## MoSn4 in I-42m
GGA-PBEsol results
density: 8.083 g/cm³
mean distance to the nearest neighbour: 2.751 Å
lattice constant a: 5.893 Å
lattice constant c: 6.754 Å
mean distance from the Mo site to its 8 nearest neighbours: 2.781 Å

## Bi2Sb4O8BrCl in I4/mmm
r²SCAN results
density: 7.144 g/cm³
mean distance to the nearest neighbour: 2.353 Å
lattice constant a: 5.421 Å
lattice constant c: 18.17 Å
mean distance from the Bi site to its 8 nearest neighbours: 2.450 Å

## tetragonal CoNi2Al3 in P4/mmm, No. 123
r²SCAN results
density: 6.158 g/cm³
mean distance to the nearest neighbour: 2.464 Å
lattice constant a: 2.820 Å
lattice constant c: 8.725 Å
mean distance from the Al site to its first shell of neighbours: 2.546 Å

## Hg4CdSe2Te3 in R3m
r²SCAN results
density: 7.321 g/cm³
mean distance to the nearest neighbour: 2.758 Å
lattice constant a: 4.540 Å
lattice constant c: 55.48 Å
mean distance from the Cd site to its 4 nearest neighbours: 2.755 Å

## monoclinic BaCaSeTe in P2/m, No. 10, ordered Pm structure with 67% unlike-atom pairs
HSE results
density: 4.605 g/cm³
mean distance to the nearest neighbour: 3.200 Å

## hexagonal TiPdGe in P-6m2, No. 187
r²SCAN results
density: 8.171 g/cm³
mean distance to the nearest neighbour: 2.604 Å
lattice constant a: 4.283 Å
lattice constant c: 2.903 Å
shortest distance from Pd to another atom: 2.473 Å

## monoclinic HgAlInS2Te2 in C2, No. 5
r²SCAN results
density: 5.273 g/cm³
mean distance to the nearest neighbour: 2.457 Å
lattice constant a: 8.416 Å
lattice constant b: 11.05 Å
lattice constant c: 6.093 Å
β of the conventional cell: 132.7 °

## tetragonal CaAl2Sb in P4/mmm, No. 123
r²SCAN results
density: 3.980 g/cm³
mean distance from the Al site to its 12 nearest neighbours: 3.171 Å

## tetragonal V2MoIr9 in P4/mmm, No. 123
r²SCAN results
density: 19.02 g/cm³
mean distance to the nearest neighbour: 2.693 Å
lattice constant a: 3.829 Å
lattice constant c: 11.48 Å
mean distance from the Mo site to its 12 nearest neighbours: 2.717 Å

## C12H4N2Se2 in P-1
r²SCAN+D3(BJ) results
density: 2.173 g/cm³
mean distance to the nearest neighbour: 1.263 Å
lattice constant a: 3.885 Å
lattice constant b: 7.883 Å
lattice constant c: 16.98 Å
mean distance from the Se site to its 2 nearest neighbours: 1.851 Å

## tetragonal NaBaCdP in P4/nmm, No. 129
GGA-PBEsol results
density: 4.557 g/cm³
mean distance to the nearest neighbour: 3.199 Å
lattice constant a: 5.309 Å
lattice constant c: 7.854 Å
mean distance from the P site to its 8 nearest neighbours: 3.120 Å

## orthorhombic C2H6Se2 in P212121, No. 19
r²SCAN+D3(BJ) results
density: 2.542 g/cm³
mean distance to the nearest neighbour: 1.241 Å
lattice constant a: 5.526 Å
lattice constant b: 7.270 Å
lattice constant c: 12.23 Å
mean distance from the Se site to its first shell of neighbours: 1.469 Å

## rhombohedral Cd3SnZnTe5 in R3m, No. 160
GGA-PBEsol results
density: 7.197 g/cm³
mean distance to the nearest neighbour: 2.947 Å
lattice constant a: 4.219 Å
lattice constant c: 52.07 Å
mean distance from the Cd site to its 6 nearest neighbours: 3.004 Å

## Mo2VN in P63/mmc
GGA-PBEsol results
density: 8.440 g/cm³
mean distance to the nearest neighbour: 2.250 Å
lattice constant a: 2.947 Å
lattice constant c: 13.44 Å
mean distance from the V site to its 12 nearest neighbours: 2.847 Å

## rhombohedral MoSbF6 in R-3, No. 148
r²SCAN results
density: 4.455 g/cm³
mean distance to the nearest neighbour: 2.078 Å
lattice constant a: 5.298 Å
lattice constant c: 15.26 Å
mean distance from the Sb site to its 6 nearest neighbours: 2.195 Å

## Ta2SiGe in Pmmm
r²SCAN results
density: 11.88 g/cm³
mean distance to the nearest neighbour: 2.607 Å
lattice constant a: 3.570 Å
lattice constant b: 3.799 Å
lattice constant c: 4.769 Å
mean distance from the Ta site to its 12 nearest neighbours: 2.878 Å